Compound & System & Functional & Remark & High-frequency dielectric constant along a & ε$_{∞}$ (E ∥ b) & Optical-frequency dielectric constant for E ∥ c \\
\hline
TiO$_{2}$ (anatase, 8 f.u.) with 2 of the Ti sites occupied by Al and 1 of the O sites vacant & one quasi-random cell, stress-free, space group P-1, the ideal anatase cell's axes a ≤ b & PBEsol on r²SCAN+rVV10 geometries & this method missed its lab check; the anatase cell is partly reconstructed & 5.52 & 5.54 & 5.57 \\
TiO$_{2}$ (anatase, 8 f.u.) with 4 of the O sites occupied by F and 1 of the Ti sites vacant & lowest arrangement found, stress-free, space group P2, the ideal anatase cell's axes a ≤ b & GGA-PBEsol & the same calculation in PBEsol on the r2SCAN+rVV10 structure missed its lab check & 5.42 & 5.42 & 5.13 \\
Zr-substituted anatase TiO$_{2}$ (6 Zr on Ti sites per 8 formula units) & one quasi-random cell, stress-free, space group P-1, the ideal anatase cell's axes a ≤ b & r²SCAN+rVV10 & not checked against measurements; from finite fields, so perhaps 2-3% low & 4.61 & 4.64 & 4.36 \\
lanthanum- and fluorine-doped TiO$_{2}$ anatase (1 La in place of titanium and 1 F in place of oxygen in 8 formula units) & lowest arrangement found, stress-free, space group P1, the ideal anatase cell's axes a ≤ b & GGA-PBEsol & the same calculation in PBEsol on the r2SCAN+rVV10 structure missed its lab check; functionals give different space groups & 5.70 & 6.25 & 5.75 \\
rutile TiO2 with 1 Bi for Ti and 1 interstitial H in 8 formula units & lowest arrangement found, stress-free, space group P1, the ideal rutile cell's axes a ≤ b & LDA & the same calculation in PBEsol on the r2SCAN+rVV10 structure missed its lab check & 6.80 & 6.96 & 7.98 \\
anatase TiO2 with 2 Bi for Ti and 1 O vacancy in 12 formula units & lowest arrangement found, stress-free, space group P1, the ideal anatase cell's axes a ≤ b & GGA-PBEsol & the same calculation in PBEsol on the r2SCAN+rVV10 structure missed its lab check; the anatase cell is partly reconstructed & 6.10 & 6.21 & 5.83 \\
TiO$_{2}$ with a rutile-type crystal structure & (110) film at +0.5% biaxial strain, space group Imma, the ideal rutile cell's axes a ≤ b & LDA & the same calculation in PBEsol on the r2SCAN+rVV10 structure missed its lab check; its symmetry isn't settled & 7.43 & 7.43 & 8.89 \\
(110)-oriented rock-salt MgO/BeO superlattice & 7 and 1 cation planes in turn, stress-free, space group Pm, pseudocubic axes a ≤ b & PBEsol on r²SCAN+rVV10 geometries & this method missed its lab check & 3.15 & 3.15 & 3.16 \\
a (001) superlattice of anatase TiO2 and HfO2 & 2 and 2 cation planes in turn, stress-free, space group P21/m, the ideal anatase cell's axes a ≤ b & PBEsol on r²SCAN+rVV10 geometries & this method missed its lab check & 5.26 & 5.14 & 4.89 \\
perovskite modification of CaZrO$_{3}$ & (001) film at +3% biaxial strain, space group Cc, pseudocubic axes a ≤ b & GGA-PBEsol & the same calculation in PBEsol on the r2SCAN+rVV10 structure missed its lab check & 4.53 & 4.53 & 4.51 \\
B1 MgO with 2 substitutional Be on the Mg sublattice per 16-formula-unit supercell & one quasi-random cell, (001) film at +2% biaxial strain, space group P1, pseudocubic axes a ≤ b & PBEsol on r²SCAN+rVV10 geometries & this method missed its lab check & 3.21 & 3.23 & 3.16 \\
perovskite modification of LaGaO$_{3}$ & stress-free, space group Pnma, pseudocubic axes a ≤ b ≤ c & PBEsol on r²SCAN+rVV10 geometries & this method missed its lab check & 5.03 & 5.13 & 5.13 \\
perovskite LaErO3 & stress-free, space group Pnma, pseudocubic axes a ≤ b ≤ c & GGA-PBEsol & the same calculation in PBEsol on the r2SCAN+rVV10 structure missed its lab check & 4.74 & 4.74 & 4.50 \\
B1 MgO with 2 substitutional Be on the Mg sublattice per 16-formula-unit supercell & one quasi-random cell, (001) film clamped to the lattice of NbN, space group P1, pseudocubic axes a ≤ b & PBEsol on r²SCAN+rVV10 geometries & this method missed its lab check & 3.27 & 3.27 & 3.13 \\
Al-doped rutile TiO$_{2}$ with 2 Al replacing Ti and 1 O vacancy per 16 formula units & lowest arrangement found, (110) film at +1% biaxial strain, space group Cm, the ideal rutile cell's axes a ≤ b & LDA & the same calculation in PBEsol on the r2SCAN+rVV10 structure missed its lab check; the rutile cell can't hold a distortion that may lower it; for one orientation of the dopants & 6.27 & 6.27 & 7.63 \\
perovskite modification of LaScO$_{3}$ & (110) film at +2% biaxial strain, space group Pnma, pseudocubic axes a ≤ b & LDA & the same calculation in PBEsol on the r2SCAN+rVV10 structure missed its lab check & 5.13 & 5.13 & 4.98 \\
Ruddlesden-Popper-type Sr$_{2}$TiO$_{4}$ with barium substituting for 2 of the strontium atoms in 4 formula units & lowest arrangement found, stress-free, space group Pmma, the ideal Ruddlesden-Popper cell's axes a ≤ b & LDA & the same calculation in PBEsol on the r2SCAN+rVV10 structure missed its lab check & 5.21 & 5.21 & 4.92 \\
rutile TiO2 with 2 Al for Ti and 1 O vacancy in 16 formula units & lowest arrangement found, (100) film clamped to the lattice of RuO2, space group P1, the ideal rutile cell's axes & PBEsol on r²SCAN+rVV10 geometries & this method missed its lab check; the rutile cell can't hold a distortion that may lower it & 6.39 & 6.33 & 7.11 \\
rutile-type TiO$_{2}$ with 1 substitutional Dy on the Ti sublattice and 1 interstitial H per 8-formula-unit cell & lowest arrangement found, stress-free, space group P1, the ideal rutile cell's axes a ≤ b & PBEsol on r²SCAN+rVV10 geometries & this method missed its lab check & 6.22 & 6.26 & 7.06 \\
anatase-structured SnO$_{2}$ & stress-free, space group I41/amd, the ideal anatase cell's axes a ≤ b & PBEsol on r²SCAN+rVV10 geometries & this method missed its lab check & 4.14 & 4.14 & 4.22 \\
perovskite modification of SrGeO$_{3}$ & stress-free, space group Pm-3m, pseudocubic axes a ≤ b ≤ c & r²SCAN+rVV10 & not checked against measurements; its symmetry isn't settled; the gap is narrow, which makes responses unsure; from finite fields, so perhaps 2-3% low & 4.19 & 4.19 & 4.20 \\
rutile TiO2 with 1 Si for Ti in 8 formula units & (110) film at +2% biaxial strain, space group C2, the ideal rutile cell's axes a ≤ b & PBEsol on r²SCAN+rVV10 geometries & this method missed its lab check; for one orientation of the dopants & 6.73 & 6.73 & 8.10 \\
rutile TiO$_{2}$:Mg (1 Mg_Ti + 1 Mg_i per 8 f.u.) & lowest arrangement found, stress-free, space group P1, the ideal rutile cell's axes a ≤ b & GGA-PBEsol & the same calculation in PBEsol on the r2SCAN+rVV10 structure missed its lab check & 5.17 & 5.02 & 6.11 \\
superlattice of alternating rutile TiO$_{2}$ and ZrO$_{2}$ layers in the (001) orientation & 2 and 2 cation planes in turn, stress-free, space group I-4, the ideal rutile cell's axes a ≤ b & GGA-PBEsol & the same calculation in PBEsol on the r2SCAN+rVV10 structure missed its lab check & 5.86 & 5.86 & 6.73 \\